At the LDA level, AlBaPdSr [R3m, #160] shows a D(E) averaged from about 0.2 eV below to about 0.2 eV above EF of 0.952 states/eV per atom and an avg. Fermi velocity vF of 3.204 10⁵ m/s. At the WC level, Cl2MnZn [C2/m, #12] (fixed MnHgCl2 cell) shows a magnetic moment per atom of 0.0 μB per atom. According to HLE16, K3NaSe4Zr [P-43m, #215] (fixed NaAg3ZrSe4 cell) has a one-third of the trace of the high-frequency dielectric tensor of 3.509, an orientationally averaged refractive index in the long-wavelength limit of 1.873 and a linear birefringence (e-ray index minus o-ray index) of 0.000. At the MACE-MPA-0 (machine-learned potential) level, AlNbPd2 [P4/mmm, #123] (under 2 GPa pressure) (remark: without LO-TO splitting) shows a highest optical phonon frequency at Γ of 304 1/cm. At the r2SCAN level, Ga2AlPSb2 [P3m1] (-1.5% uniaxial strain along [1-100]) shows an a of 4.150 Å, a c-axis lattice parameter of 10.33 Å, a ρ_calc of 4.707 g/cc, a ⟨dNN⟩ of 2.499 Å, a d_min(P–first shell) of 2.358 Å and a longest P bond length in the first coordination shell of 2.513 Å. According to r²SCAN+rVV10, Mo4S3SeTe4 [P3m1, #156] ((0001) in-plane biaxial strain of -1.6%) has a volume per atom of 21 Å3/atom. At the r2SCAN level, HfZr3C2N2 [Pmmm] shows an E_form of -1.6 eV atom⁻¹. According to GW (G0W0@r²SCAN), In3AlAs2Sb2 [Pmm2] (+2% uniaxial strain along [010]) has a calculated Eg^dir of 0.410 eV.